La4Pt2Cu5Ag [Fmm2]
functional: PET-OMat-S (machine-learned potential)
remark: doubtful: the cell and its end members may not have kept one structure
energy of mixing from La2PtCu3 and La2PtAg3 in the Pmm2 structure: 1.682 meV/atom